Simulation summary

[r²SCAN+rVV10//rev-vdW-DF2] SiH4* → SiH3* + H* on Mo3Si(110), Si-terminated, 3.7 PF3 nm⁻² precoverage, surface cell area 1.35 nm² (remark: not checked against measurements; the layer rearranges into a higher form than its reference, and a lower one may exist): reaction energy at infinite separation of the adsorbed species = 0.22 eV
[rev-vdW-DF2] reaction Ru(cymene)(tmm)* → Ru(CH2C(CH)CH2)(cymene)* + H* on Ru(0001) precovered with 7.5 CO per nm², 1.59 nm² cell, cymene: p-cymene, tmm: trimethylenemethane (remark: this method missed its lab check on clean surfaces' barriers; a lower path may have been missed; any barrier to entering the layer is left out): apparent activation energy relative to the gas-phase reactant = -1.51 eV
[r2SCAN] amorphous In-Ga mixed oxide with a molar In-to-Ga ratio of 2:1, metal with a share of the trapped electrons at interstitial H (charge -1; with two electrons trapped on metals) (remark: such values missed their lab check; a learned potential made the glass; most sites may ionize in a larger cell; some sites aren't minima in HSE06; most sites include a lasting rearrangement of the glass; most sites are probably less stable than at charge +1): magnitude of the ⁷¹Ga quadrupole coupling constant C_Q, averaged over 10 sites where the metal is Ga = 17.4 MHz, lowest gallium-71 quadrupolar coupling magnitude C_Q across 10 sites where the atom is gallium = 5.5 MHz, maximum absolute ⁷¹Ga quadrupolar coupling constant C_Q among 10 sites where that atom is Ga = 33.0 MHz, std. dev. (1σ) of abs(C_Q) for ⁷¹Ga over 10 sites where the atom is Ga = 8.7 MHz
[r²SCAN with HSE06 band edges] InAlP2 (P-4m2), Hf on In's site (remark: a further charge may be stable; this method missed its lab check): highest stable defect charge state = 1 e, lowest stable charge state = 0.00 e
[binary-encounter-Bethe (BEB) theory on Hartree-Fock orbitals with an ωB97M-V threshold] gaseous Mo(CO)5(thf), name: pentacarbonyl(tetrahydrofuran)molybdenum (remark: not checked against measurements): electron-impact total ionization cross section (TICS) at 50 eV = 25.8 Å², electron-impact total ionization cross section (TICS) at 70 eV = 28.5 Å², electron-impact total ionization cross section (TICS) at 100 eV = 28.8 Å², electron-impact total ionization cross section (TICS) at 200 eV = 24.1 Å², electron-impact total ionization cross section (TICS) at 500 eV = 14.8 Å², electron-impact total ionization cross section (TICS) at 1000 eV = 9.12 Å²
[r2SCAN] amorphous In-Ga oxide (In:Ga = 1:2), H atom (neighbours In at 1.85 Å (which has 5 O), In at 1.97 Å (6 O); nearest O at 2.45 and 2.48 Å) at interstitial H (charge -1; as H on metal; nearest metals In at 1.8 Å, In at 2.0 Å, Ga at 2.7 Å, Ga at 2.9 Å and Ga at 3.0 Å) (remark: such values missed their lab check, which had only other elements; a learned potential made the glass; usually not the lowest form at this charge): ²H quadrupole coupling constant C_Q = 0.044 MHz, asymmetry parameter η of the electric field gradient tensor = 0.57
[CCSD(T)//ωB97X-D3(BJ)] gas-phase dissociative electron attachment e⁻ + AlMe2(OSiMe3) → AlMe(OSiMe3)⁻ + CH3 (remark: not checked against measurements): 0 K thermochemical limit for the reaction = 2.29 eV
[LAK] H_O in the TiN(001)/a-Al2O3/TiN(001) stack with 5.2 excess O per nm², in amorphous Al2O3, 8.8 Å from the outermost electrode layer at interface 1, site with 3 Al nearest neighbours, areal density 8.6×10¹³ cm⁻² (remark: one site in one model; includes another atom's leaving its site; includes a wider rearrangement of the stack; a lone defect's would differ; not checked against measurements): E_form (E_F = electrode Fermi level, μ referenced to molecular H2 and O2) = 4.24 eV
[PBEsol] a-InGaZnO4 (6.9 OH/nm²), band of the In-O stretch of O bonded to Al, Ga and In (mixed with the bend of OH bonded to Al and In; one mode per cell) at the reacting site before the step O-H* + O-AlMe2* → (O)2AlMe* + CH4 (earlier: AlMe3 monomer binds at O-H and loses Me as CH4), cell area 1.2 nm² (remark: not checked against measurements; one small patch, and a learned potential made the glass; less sure, as it couples to atoms that were held; rough, from few k-points): in-plane infrared intensity I_x + I_y per cell = 19 km/mol
[r²SCAN+rVV10 + harmonic transition-state theory on rescaled r²SCAN geometries and vibrations] TaB2 (P6/mmm, no. 191), fluorine interstitial migration, fast-diffusion direction, which lies in the (001) plane, HF/H2 atmosphere at 1 bar per gas, dilute-limit model excluding compound formation (remark: not checked against measurements; the real crystal is probably full of vacancies, unlike this ideal one): log10 permeability in atoms/(m·s) at 100 °C = -68.2, log10 permeability in atoms/(m·s) at 400 °C = -30.1, log10 permeability in atoms/(m·s) at 800 °C = -12.4
[ωB97M-V/C-PCM//B3LYP-D4] rupture of the Si–N linkage of SiF3–NHSiH3 (a molecular model of silicon nitride) on reaction with the F⁻ ion in water, explicit solvation by 4 further H2O, 1 mol dm⁻³ etchant, by an associative mechanism (remark: this method missed its lab check): ΔG of the reactant complex vs. separated reactants (25 °C) = 21.3 kJ/mol, free energy of the Si–F bond-forming transition state TS1 relative to the isolated reactants at 25 °C = 26.3 kJ/mol, relative Gibbs energy of intermediate 1 (adduct, 25 °C, separated reactants = 0) = -37.8 kJ/mol, ΔG‡(TS2) with respect to the separated reactants for Si–O bond formation at 25 °C = -7.7 kJ/mol, Gibbs energy ΔG of the 2nd intermediate (addition complex) relative to the infinitely separated reactants at 25 °C = -11.1 kJ/mol, Gibbs energy ΔG of transition state 3 (involving 2 hydrogen transfers) at 25 °C referenced to the reactants at infinite separation = 3.2 kJ/mol
[r²SCAN+rVV10//rev-vdW-DF2] AlI3/IrAl(110) adsorption system (Al/Ir-terminated, 3.9 Al/nm² preadsorbed), surface cell area 1.02 nm² (remark: the same calculation in rev-vdW-DF2 missed its lab check on clean surfaces; it may split as it lands): adsorption energy E_ads (negative = bound) = -2.74 eV, change in adsorption energy relative to the clean surface (positive = weaker binding) = 0.87 eV
[r2SCAN] amorphous phase of In-Ga-Zn-O with 2:3:1 cation stoichiometry, O atom (bonded to 1 In, 2 Ga and 1 Zn; 2.96 Å from the defect) at an O vacancy (charge 0; the missing O was bonded to 1 In and 2 Ga; nearest metals Ga at 1.7 Å, Ga at 1.8 Å, In at 2.6 Å, In at 3.2 Å and Zn at 3.5 Å) (remark: such values missed their lab check; a learned potential made the glass): electric quadrupole coupling constant C_Q of the O-17 nucleus = 3.07 MHz, asymmetry parameter η of the electric field gradient tensor = 0.64
[ωB97M-V/SMD//B3LYP-D4 with 12 explicit outer waters] displacement of one H2O from [Ba(H2O)9]²⁺(aq) by C2H3O2⁻(aq) to form [Ba(C2H3O2)(H2O)8]⁺(aq), ligand, in any protonation state: acetate (remark: this method missed its lab check; the method's mean absolute error on like measurements is 2.5 log units): log10 of the stability constant at 25 °C = 2.6, standard Gibbs free energy of reaction at 25 °C = -15.0 kJ/mol
[RPBE//r²SCAN+rVV10] unpassivated clean InP(110) surface, reaction Bi (adatom) + P (top layer) → Bi (top layer) + P (adatom) (incorporation of an adatom), 1.47 nm² surface cell (remark: not checked against measurements): E_inc (negative = favorable) = 0.49 eV
[rev-vdW-DF2 + harmonic transition-state theory] H migration at Rh(100) (toward the bulk), at 15.5 H nm⁻² (9 in the cell), for the most weakly bound adatom with the others left on the surface: lowest-energy surface site → lowest-energy site down to 2.15 Å, tunneling ignored (remark: not checked against measurements): log₁₀[k(200 °C)/s⁻¹] = 3.5, log₁₀[k(300 °C)/s⁻¹] = 5.2, log₁₀[k(400 °C)/s⁻¹] = 6.3
[r²SCAN molecular dynamics] silicon (100) (clean p(2×2) buckled-dimer starting surface, added fluorine coverage 13.5 nm⁻²), one impact of a neutral 50 eV Ar atom, incident along the normal, on a line that passes 1.99 Å from F 0.9 Å above the top and 1.23 Å from F 0.2 Å below the top, slab at 0 K, depths below the host's highest atom, negative above it (remark: one trajectory, not a mean): depth of the impinging particle after 22.5 fs of simulation time = -0.31 Å, depth of the impinging particle after 27.5 fs of simulation time = 0.31 Å, depth of the impinging particle after 83.5 fs of simulation time = 2.92 Å, depth of the impinging particle after 226.3 fs of simulation time = 2.00 Å, depth of the impinging particle after 445.3 fs of simulation time = 1.04 Å, depth of the impinging particle after 697.3 fs of simulation time = 0.51 Å
[PBEsol ΔSCF on r²SCAN+rVV10 geometries] hydroxyl-terminated α-Al2O3(0001) at a bridging OH coverage of 15.3 nm⁻², C atom (in a molecule with no bond to the surface; bonded to H and 2 C; one of 5 alike) of intact adsorbed SiPh(OMe)3, 0.73 nm⁻² coverage (remark: not checked against measurements): core-level C 1s binding-energy shift (relative to C bonded to H and 2 C in gaseous SiPh(OMe)3, a mean over 5 such atoms) = -0.46 eV
[r²SCAN+rVV10] one O2 molecule on a defect-free, unsupported hexagonal SiO2 bilayer membrane, in its energy well inside the pore: pore widening as mean in-plane displacement of the nearest O atoms away from the guest = 0.01 Å, pore widening as mean in-plane displacement of the nearest Si atoms away from the guest = 0.00 Å
[G0W0@ωB97X-D3(BJ)//ωB97X-D3(BJ)] gaseous Hf(OH)3, name: trihydroxohafnium (remark: not checked against measurements): electron binding energy of occupied level 7, numbered downward from the highest with degenerate levels taken together = 30.4 eV, electron binding energy of occupied level 8, numbered downward from the highest with degenerate levels taken together = 39.9 eV
[harmonic transition-state theory on rev-vdW-DF2] decomposition of adsorbed SiCl4 to adsorbed SiCl3 and adsorbed Cl on silicon-terminated C54 TiSi2(111) with 13.2 preadsorbed fluorine atoms per square nanometer, surface cell area 1.36 nm² (remark: this method missed its lab check on clean surfaces' barriers; the layer has a lower arrangement that the search missed; the barrier may be too high, as the path starts above the reactants' lowest state; the surface itself rearranges; counts from the reactant's rearranged layer; the top may be too high, as its layer is in a higher form than the reactant's; the search may have missed a lower arrangement of the layer; may include a further rebuilding of the surface; the layer is metastable; may be too fast, as any rise to the separated fragments isn't counted): common logarithm of the reaction probability per surface collision from the gas phase at 300 °C, layer blocking not included = -25.7
[r²SCAN on HSE06 geometries] ZB GaAs, boron atom occupying a gallium lattice site neighboring a gallium vacancy, charge 0, spin 3/2, about Cs symmetry, nucleus: B with 4 As at 2.13 to 2.16 Å, part of the defect, 2.13 Å from the atom with the most spin (remark: the ground state is unsure): C_Q(¹¹B) = -0.18 MHz, spin density integrated over the atom's Voronoi cell = 0.013 electrons
[RPBE on r²SCAN geometries] Ni2Al3 (P-3m1, no. 164), vacancy-mediated gold diffusion, substitutional on the Al site, paired with V_Al (remark: the same calculation in r2SCAN missed its lab check): activation energy of diffusion at a fixed vacancy concentration = 0.71 eV
[rev-vdW-DF2//r²SCAN+rVV10] WCl6 on clean monoclinic HfO2(-111), coverage 0.76 per nm², reacted: split into WCl5 (on Hf and O) and Cl (on Hf), 1 W-Cl bond opened (remark: not checked against measurements; other products may be lower): reactive chemisorption energy, gas-phase reference (negative = exothermic) = -2.95 eV